Simulation summary

At the r2SCAN+rVV10 level, Gd2In in P63/mmc shows a formation enthalpy of -0.49 eV per atom.
At the r2SCAN+U level, KMo2F6 in I4/mmm shows a formation enthalpy of -2.56 eV per atom.
According to r2SCAN+U, AlMoO(PO4)2 in I4cm has a formation enthalpy of -2.59 eV per atom.
At the r2SCAN level, TiVPd2Ga2 in P63/mmc shows a largest atomic magnetic moment of 2.14 μ_B, a magnetization of 0.00 T, an absolute spin polarisation at the Fermi level of 0.0 % and an E(lowest non-FM order) − E(FM) of -11 meV per magnetic atom.
According to PBE, PrCo3B2 in P6/mmm has a bulk modulus B of 196 GPa.
At the r2SCAN level, Sr2FeOsO6 in P21/c shows a mean atomic volume of 12.2 A^3/atom.
At the r2SCAN level, MnCrF6 in I4/mmm shows a mean atomic volume of 14.0 A^3/atom.
According to PBEsol, harmonic, Rb2Pt3Se4 in Fmmm (element: Rb) has a lowest zone-centre optic phonon wavenumber calculated with PBEsol (negative when imaginary) of 48 cm^-1, a PBEsol maximum zone-center phonon frequency without the nonanalytic term of 237 cm^-1, a minimum phonon wavenumber over wave vectors that double the unit cell (DFT-PBEsol, negative when imaginary) of 14 cm^-1, a GGA-PBEsol frequency of the leading phonon instability (negative, 0 if absent) of 0 cm^-1, an upper edge of the PBEsol phonon spectrum of 237 cm^-1 and a mean vibrational frequency calculated with the PBEsol functional of 121 cm^-1.
At the HSE06 level, Li7Si2NO10 in Cm shows a calculated Eg^dir of 7.31 eV.
At the r2SCAN+U level, Cs4Ni3F12 in P2/m shows a formation enthalpy of -2.52 eV per atom.
According to r2SCAN, Cu2ScInS4 in I-42m has a net magnetization of 0.00 μ_B/atom.
At the r2SCAN level, Li4MnOCl4 in P3m1 shows a net magnetization of 0.00 μ_B/atom.